DFT results

Q: What does r2SCAN meta-GGA give for a Ga atom (bonded to 4 O; 3.76 Å from the defect) at an O vacancy holding one H (charge -1; as H on metal; the missing O was bonded to 1 Ga and 2 Zn; nearest metals Zn at 1.4 Å, Ga at 1.8 Å, Zn at 2.0 Å, Zn at 3.4 Å and In at 3.6 Å) in amorphous In-Ga-Zn oxide (In:Ga:Zn = 1:1:4) (remark: such values missed their lab check; a learned potential made the glass; it may ionize in a larger cell; metals trap two of the electrons, and in HSE06 such forms are almost never as stable as charge +1)?
A: The NQCC C_Q for Ga-71 is 12.6 MHz and the electric-field-gradient (EFG) asymmetry η is 0.67.

Task: estimate the LAK on r2SCAN geometries result for a Ga atom (bonded to 4 O at 1.82 to 1.89 Å) (the higher in coupling of 2 such) in amorphous In-Ga-Zn-O (In:Ga:Zn = 3:1:1) (defect-free, quenched sample 8) (remark: such values missed their lab check; a learned potential made the glass).
Answer: NQCC C_Q for Ga-71 14.7 MHz

Task: estimate the r2SCAN meta-GGA result for a Ga atom (neighbours O at 1.90, 1.95, 1.98 and 2.03 Å; H at 1.69 Å; nearest metal Zn at 2.82 Å; 1.69 Å from the defect) at an O vacancy with one H 3.9 Å away (charge -1; as H on metal; the missing O was bonded to 1 Ga and 3 Zn; the metals nearest to the vacant site are Ga at 1.6 Å, Zn at 1.6 Å, Ga at 2.0 Å, Ga at 3.2 Å and Ga at 3.3 Å) in amorphous In-Ga-Zn-O (In:Ga:Zn = 1:3:2) (remark: such values missed their lab check; a learned potential made the glass; it may ionize in a larger cell; metals trap two of the electrons, and in HSE06 such forms are almost never as stable as charge +1).
Answer: NQCC C_Q for Ga-71 -20.0 MHz and electric-field-gradient (EFG) asymmetry η 0.78

Task: estimate the r2SCAN meta-GGA result for a Ga atom (bonded to 4 O; to 5 O without the defect; 2.68 Å from the defect) at an O vacancy holding one H (charge -1; as H on metal; the missing O was bonded to 2 In and 1 Ga; nearest metals In at 1.9 Å, In at 1.9 Å, Ga at 1.9 Å, In at 3.3 Å and Ga at 3.5 Å) in amorphous In-Ga-O with In:Ga = 1:2 (remark: such values missed their lab check; a learned potential made the glass; metals trap two of the electrons, and in HSE06 such forms are almost never as stable as charge +1).
Answer: NQCC C_Q for Ga-71 29.4 MHz and electric-field-gradient (EFG) asymmetry η 0.73